Simulation summary

[PBE] Mg2GeZn2O5 (R3m): density = 4.210 g/cm³, average nearest-neighbor distance ⟨dNN⟩ = 2.014 Å, lattice constant a = 3.289 Å, cell parameter along the c axis = 41.92 Å, average of the 4 shortest interatomic distances from the Ge site = 2.230 Å
[PBE] lithium scandate (P-6m2, No. 187): density = 2.997 g/cm³, average nearest-neighbor distance ⟨dNN⟩ = 2.063 Å, lattice constant a = 3.607 Å, cell parameter along the c axis = 4.126 Å, average of the 4 shortest interatomic distances from the Sc site = 2.073 Å
[PBEsol] SnSi2Ge3 (I-4m2, No. 119): density = 4.610 g/cm³, average nearest-neighbor distance ⟨dNN⟩ = 2.456 Å
[r²SCAN+rVV10] Bi4S3Te3 (C2/m): density = 6.946 g/cm³, average nearest-neighbor distance ⟨dNN⟩ = 2.853 Å, lattice constant a = 20.93 Å, lattice parameter b = 4.197 Å, cell parameter along the c axis = 7.173 Å, lattice angle β of the conventional cell = 93.97 °